Task: estimate the r2SCAN meta-GGA result for Sc₃Au₂Cu (space group P3̄m1).
Answer: calculated bandgap 0.00 eV

Q: What does r2SCAN+rVV10 give for HfTaNbWSi₂ (space group Ama2) (remark: doubtful: it includes the strain energy of another functional's geometry)?
A: The ΔE relative to the Cm configuration is 0.288 meV per atom.

Q: What does DFT (PBEsol) give for V6CO2 (space group P-31m)?
A: The near-Fermi-level density of states (DOS, window half-width ≈ 0.2 eV) is 0.787 states/eV per atom, the Voigt–Reuss–Hill shear modulus is 104.6 GPa, the E_VRH is 276.4 GPa, the C11 is 377.3 GPa, the C12 is 183.1 GPa and the C13 is 204.7 GPa.

Task: estimate the HSE06+D3 result for C₄H₆Cl₁₀Ge₄ (space group P1̄).
Answer: cell length a 6.410 angstrom, b 8.541 angstrom, c 9.353 angstrom, crystallographic density Dx 2.333 g/cm^3, mean nearest-neighbour (NN) spacing 1.669 angstrom and minimum distance from C to its nearest neighbors 1.093 angstrom

Task: estimate the SevenNet-0 (machine-learned potential) result for Cu2HfTe3 (space group C2/m).
Answer: heat of formation -0.49 eV per atom

Q: What does r2SCAN meta-GGA give for Nb3BC3 (space group Imm2)?
A: The heat of formation is -0.25 eV per atom.

Task: estimate the DFT (PBEsol) result for BeHgSi2N4 (space group C222).
Answer: near-Fermi-level density of states (DOS, window half-width ≈ 0.2 eV) 0.217 states/eV per atom

Task: estimate the SOGGA result for Sn4S5Se2Te (space group P3m1) (remark: doubtful: it includes the strain energy of another functional's geometry).
Answer: heat of formation -0.36 eV per atom

Q: What does r2SCAN meta-GGA give for V₇Fe (space group I4/mmm)?
A: The calculated bandgap is 0.00 eV.

Q: What does HSE06+D3(BJ) give for InGaSSe (space group P6₃mc)?
A: The calculated bandgap is 1.55 eV.

Task: estimate the r2SCAN meta-GGA result for TiRu₂Ni (space group P4/mmm).
Answer: near-Fermi-level density of states (DOS, window half-width ≈ 0.2 eV) 0.927 states/eV per atom, average vF 4.146 10⁵ m/s, Voigt–Reuss–Hill shear modulus 106.0 GPa, E_VRH 278.5 GPa, C11 357.8 GPa and C12 180.4 GPa

Q: What does r2SCAN meta-GGA give for zirconium oxide (ZrO₂) (space group Pca2₁) (remark: doubtful: it includes the strain energy of another functional's geometry)?
A: The heat of formation is -3.75 eV per atom.
As measured, ZrO2 (baddeleyite, P21/c) has a formation enthalpy of -258.2 kcal/mol.

Task: estimate the r2SCAN meta-GGA result for HfMn2Ni9 (space group P4/mmm) (-1.5% uniaxial strain along [100]).
Answer: near-Fermi-level density of states (DOS, window half-width ≈ 0.4 eV) 0.591 states/eV per atom, spin polarization ratio near the Fermi energy -25.49 %, maximum local spin moment 3.693 Bohr magnetons, E(ε) − E(0) 1.276 meV per atom and σ (uniaxial, tension positive) -2.364 GPa

Q: What does r2SCAN meta-GGA give for Sc₄IrCoNi₂ (space group R3̄m) (remark: doubtful: it includes the strain energy of another functional's geometry)?
A: The heat of formation is -0.60 eV per atom.

Task: estimate the HSE06+D3 result for carbon bisulfide (CS₂) (space group Pbcn) (at 1.5 GPa).
Answer: me* 1.07 m_0

Q: What does HSE06 hybrid DFT give for Zn2SnGeN4 (space group Pmn21)?
A: The atomic volume is 12.4 Å³/atom.

Q: What does PET-MAD-S 1.6 (machine-learned potential) give for Pd₃Si₄ (space group R3̄m)?
A: The lowest Γ-point phonon frequency excluding acoustic modes (imaginary reported as negative) is 66.05 1/cm.

Q: What does rev-vdW-DF2 give for Sc₂Ni₂Se₇ (space group Fd3̄m)?
A: The near-Fermi-level density of states (DOS, window half-width ≈ 0.4 eV) is 0.418 states/eV per atom.

Task: estimate the r2SCAN meta-GGA result for MgSiO3 post-perovskite (space group Cmcm) (-3% biaxial strain in the (001) plane).
Answer: power reflection coefficient at 589 nm 7.429 %, index of refraction at 589 nm 1.749, optical constant k at λ = 589 nm 0.000, index of refraction at 193 nm 1.915 and optical constant k at λ = 193 nm 0.001
Experimentally, unstrained MgSiO3 (enstatite (orthorhombic)) has a refractive index of 1.65 (at 589 nm, single value).

Q: What does r2SCAN meta-GGA give for AuCuIn2 (space group P-6m2)?
A: The crystallographic density Dx is 10.39 g/cm^3, the mean nearest-neighbour (NN) spacing is 2.770 angstrom, the cell length a is 3.317 angstrom, the c is 8.224 angstrom and the average distance from the Au site to its 12 nearest neighbors is 3.104 angstrom.

Task: estimate the r2SCAN+rVV10 result for MnFe2SiGe (space group P2/m) (remark: doubtful: it includes the strain energy of another functional's geometry).
Answer: heat of formation -0.12 eV per atom

Q: What does r2SCAN meta-GGA give for ordered Sn₀.₈Ge₀.₂Te (space group I4) (remark: doubtful: it includes the strain energy of another functional's geometry)?
A: The heat of formation is -0.20 eV per atom.

Task: estimate the rev-vdW-DF2 result for In₃GaTe₂Se₂ (space group R3m) (-2.4% biaxial strain in the (0001) plane).
Answer: atomic volume 30.6 Å³/atom

Q: What does r2SCAN+rVV10 give for SnS2 (space group R-3m)?
A: The C33 is 28.70 GPa, the C44 is 9.42 GPa and the Hill-averaged Poisson ratio is 0.237.

Q: What does DFT (PBEsol) give for ScNi5 (space group P6/mmm) (+2.25% shear strain between [1-100] and [11-20])?
A: The near-Fermi-level density of states (DOS, window half-width ≈ 0.2 eV) is 1.054 states/eV per atom, the spin polarization ratio near the Fermi energy is -16.67 %, the maximum local spin moment is 0.310 Bohr magnetons, the E(ε) − E(0) is 1.593 meV per atom and the shear stress τ is 1.818 GPa.

Task: estimate the HSE06 hybrid DFT result for Ca₂IrBiO₆ (space group R3̄) (remark: doubtful: the run may have ended in a false, metastable or unconverged electronic or spin state; without LO-TO splitting).
Answer: top zone-centre optical mode 633 1/cm

Task: estimate the rev-vdW-DF2 result for orthorhombic germanium(II) sulfide.
Answer: ΔE relative to the B1 phase -36.80 meV per atom

Q: What does DFT (PBEsol) give for VFeGa (space group I4mm)?
A: The near-Fermi-level density of states (DOS, window half-width ≈ 0.2 eV) is 0.590 states/eV per atom, the average vF is 1.984 10⁵ m/s, the Voigt–Reuss–Hill shear modulus is 90.92 GPa, the E_VRH is 237.2 GPa, the C11 is 325.0 GPa and the C12 is 123.8 GPa.

Task: estimate the OFR2 result for TaCoIrNi (space group Pmmm).
Answer: net spin moment 0.18 Bohr magnetons per atom

Task: estimate the MS0 result for ScTlS2O8 (space group P-3m1) (remark: doubtful).
Answer: me* 1.15 m_0

Q: What does DFT (PBEsol) give for PbTaNO₂ (space group Imma)?
A: The directionally averaged hole effective mass (harmonic mean) is 0.321 m_0.

Task: estimate the SevenNet-0 (machine-learned potential) result for Ge₄SnSTe₂Se₂ (space group C2/m).
Answer: atomic volume 25.7 Å³/atom